Simulation summary

crystal  symmetry  system  functional  remark  result
TiSi (titanium silicide)  #62  unsupported Ø 0.82 nm nanowire with [001] axial orientation, made, modeled as a periodic Ti₉Si₉ cell of 18 atoms  RPBE on rescaled r²SCAN geometries  -  g(E_F), electronic density of states per atom at the Fermi level 0.653 states/(eV atom)
single gallium adatom on suspended monolayer MoS₂ (1H polytype) without defects  -  in its adsorbed configuration  r²SCAN+rVV10  -  atoms-in-molecules (AIM) charge on Ga 0.68 e; closest Ga–S distance 2.65 Å
Cu (111), bare  -  H2 adsorbed on a full inhibitor layer of 3-hexyne (bound by hexyne → C6H9* + ½ H2; 2.7 per nm²), 1.48 nm² of surface per supercell  r²SCAN+rVV10  -  nearest-neighbour distance from the molecule's H to surface Cu 2.96 Å; net Bader charge on the adsorbed molecule -0.02 e
hydroxylated α-Al₂O₃(0001) surface (15.3 bridging OH nm⁻²)  -  reaction O-H* + O-SiH2Cl* → (O)2SiH2* + HCl (later ligand exchange; following O-H* + SiH2Cl2 → O-SiH2Cl* + HCl; the grafted Si is bonded to one O of the surface), slab model with a 1.37 nm² lateral cell  transition-state theory on HSE06-D3(BJ)//r²SCAN+rVV10  r2SCAN+rVV10 missed its lab check on barriers; the products lie above the transition state  decadic logarithm of the kinetic constant for passing over the barrier, k in s⁻¹, at 100 °C 6.3; decadic logarithm of the kinetic constant for passing over the barrier, k in s⁻¹, at 200 °C 7.5; decadic logarithm of the kinetic constant for passing over the barrier, k in s⁻¹, at 300 °C 8.3; decadic logarithm of the kinetic constant for passing over the barrier, k in s⁻¹, at 400 °C 8.9
intact Si–O bond near the amorphous SiO₂/amorphous InGaZnO₄ interface  -  0.1 Å into the amorphous InGaZnO4 from interface 2, total charge 0, reaction: Si-O + H2 → Si-H + H-O  r²SCAN+rVV10  one path at one site in one model; an end point may not be fully relaxed; more than one step, with one saddle converged; not checked against measurements  E_TS relative to neutral site + H₂(g) 1.95 eV
β-Si₃N₄(0001) (6.0 NH₂/nm², 6.0 NH/nm²)  -  surface N atom (bonded to 2 H and Si, and to Al of the adsorbate; donating an H bond to N; 0.1 Å above the adsorbate-free surface's top heavy atom) beside intact adsorbed Al(NMe2)3, coverage = 0.67/nm2  HSE06 ΔSCF on r²SCAN+rVV10 geometries  its lab check passed, but had no case like this  E_B(N 1s) (adsorbate-free surface E_vac = 0, calibrated to one experimental line) 402.99 eV; binding energy offset of the nitrogen 1s photoemission peak from the substrate's own peak 2.55 eV
reaction Ti(N(CH3)2)4(g) + 1/2 [AlCl3]2(g) + 3/2 H2(g) → TiAl(s) + 2 HN(CH3)2(g) + 2 CH3NCH2(g) + 3 HCl(g)  -  -  ωB97M-V with measured sublimation enthalpies and rev-vdW-DF2's formation energy of the solid  this method missed its lab check  ΔH_298K for the reaction 6.18 eV
Al on Ta's site in amorphous Ta50Si20N30  -  mean over sites  RPBE on r²SCAN geometries  not checked against measurements; a learned potential made the glass; some hops end in hardly any well; sites were chosen for an easy hop of the host's atom  E_m into a neighbouring V_Ta 0.51 eV; vacancy-hop activation energy relative to Ta self-diffusion (migration barrier difference minus binding energy) -1.50 eV
gas-phase dissociation SeMe(iPr)⁻ (in loosely held pieces) → SeMe⁻ + iPr  -  -  ωB97M-V//ωB97X-D3(BJ)  not checked against measurements; the ion is at best metastable  dissociation energy at 0 K 0.24 eV
pristine surface of amorphous InGaZnO₄  -  C atom (bonded to 3 H and C; C-C 1.54 Å) of intact adsorbed GaEt3, coverage = 0.86/nm2  HSE06 ΔSCF on r²SCAN+rVV10 geometries  its lab check passed, but had no case like this; one small patch, and a learned potential made the glass; partly dissociated, with a bond stretched by over 18%; at best metastable, as a reacted form is lower  E_B(C 1s) (adsorbate-free surface E_vac = 0, calibrated to one experimental line) 291.02 eV
isolated system of one neutral fluorine atom and one neutral lanthanum atom  -  lowest-energy state found, separate α and β spatial orbitals  scalar-relativistic r²SCAN  -  S² expectation value at an internuclear distance of 1.2 Å 0.82; S² expectation value at an internuclear distance of 1.3 Å 0.80; S² expectation value at an internuclear distance of 1.4 Å 0.77; S² expectation value at an internuclear distance of 1.5 Å 0.76; S² expectation value at an internuclear distance of 1.6 Å 0.77
gaseous IrH(CO)4  -  name: tetracarbonylhydridoiridium  PBE0-D3(BJ)//ωB97X-D3(BJ)  not checked against measurements  ionization energy without geometry relaxation 9.12 eV; AIE 8.28 eV; adiabatic EA 0.70 eV; vertical photodetachment energy of the anion 1.92 eV
carbon-depositing step CH₂C* → CH₂* + C* on mixed nickel/silicon-terminated NiSi(111)  -  -  harmonic transition-state theory on optB88-vdW//rev-vdW-DF2  the same calculation in rev-vdW-DF2 missed its lab check on barriers; the saddle has no imaginary mode on a rigid slab  200 °C forward rate constant, log10(k/s⁻¹) -10.2; 300 °C forward rate constant, log10(k/s⁻¹) -6.1; 400 °C forward rate constant, log10(k/s⁻¹) -3.2
bare Ru(0001)  -  full inhibitor layer of thiophene (bound by thiophene → C4H4S*), 1.57 nm² cell, 2.5 molecules per nm²  r²SCAN+rVV10  a denser layer of further products may form  mean surface-adsorbate C-Ru bond length 2.15 Å; mean surface-adsorbate S-Ru bond length 2.39 Å; mean Bader charge of the largest adsorbed fragment of a molecule -0.89 e; change in cell dipole moment relative to the uninhibited surface, positive with the positive end outward 1.15 e Å
polar orthorhombic (Pca21) Hf0.5Zr0.5O2  -  (011) film at 0% biaxial strain, one quasi-random Hf16Zr16O64 cell, single domain, axis 1 the long one and 3 along the polarization as counted from fluorite  DFT (r2SCAN)  not checked against measurements  elastic stiffness coefficient c11 (Voigt notation) 373 GPa; elastic stiffness coefficient c22 (Voigt notation) 403 GPa; elastic stiffness coefficient c33 (Voigt notation) 395 GPa; elastic stiffness coefficient c23 (Voigt notation) 130 GPa; elastic stiffness coefficient c13 (Voigt notation) 107 GPa; elastic stiffness coefficient c12 (Voigt notation) 143 GPa
fluorite-type CoSi₂  -  -  r²SCAN + spin-orbit coupling  not checked against measurements  total Fermi surface area, summed over both spins 32.7 Å⁻²; v_F (Fermi-surface average) 8.17 ×10⁵ m/s; g(E_F), electronic density of states per atom at the Fermi level 0.320 states/(eV atom)